Computed values

HSE06 predicts that a RbGdTe4(101) slab (P4/nbm, #125) (Te termination above Te, from the bulk band edges) has an electron affinity of 3.5 eV.

HSE06 gives the (11-1) surface of Be2Sn2AsP3 (C2) (ending in As over BeSn, from the bulk band edges) an electron affinity of 3.9 eV.

r2SCAN+rVV10 predicts that a C7H6NNaO3S2(001) slab (P212121, #19) (H termination above CH, from the bulk band edges) has an electron affinity of 2.5 eV.

HSE06 predicts that a HfTeO5(110) slab (C2/c, #15) (O termination above O and 2 Te, from the bulk band edges) has an electron affinity of 5.3 eV.

HSE06 predicts that the (110) surface of CuIn5S8 (F-43m) (ending in half a plane of In2S4 over CuIn3S4, from the bulk band edges) has an electron affinity of 5.3 eV.

r2SCAN predicts that a K3Ta2AsS11(110) slab (Cc, #9) (S termination above KAsS, from the bulk band edges) has an electron affinity of 3.5 eV.

HSE06 predicts that a Mg2WO5(100) slab (Cmcm, #63) (Mg2WO5 termination above Mg2WO5, from the bulk band edges) has an electron affinity of 4.0 eV.

r2SCAN predicts that the (111) surface of Sr2SiO4 (strontium orthosilicate) (Fddd, #70) (Sr termination above O, from the bulk band edges) has an electron affinity of -1.3 eV.

r2SCAN gives a 1:2 ordered perovskite barium zinc tantalate(0001) slab (half a plane of Zn termination above Ba, from the bulk band edges) an electron affinity of 0.6 eV.

r2SCAN gives a Sr2Fe2OSe2F2(101) slab (I4/mmm, #139) (half a plane of Fe termination above Se, from the bulk band edges) an electron affinity of 3.5 eV.

r2SCAN predicts that the (011) surface of K2B12F12 (potassium dodecafluoro-closo-dodecaborate) (C2/c, #15) (F (out of B2F) termination above half a plane of F, F (out of 3 F), B, B, BF, F, 2 F (out of 3 F), half a plane of F, 2 B (out of B2F) and BF, from the bulk band edges) has an electron affinity of 4.5 eV.

r2SCAN+rVV10 gives an AgInTeS(11-1) slab (Cc, #9) (Te termination above In, Te and In, from the bulk band edges) an electron affinity of 4.7 eV.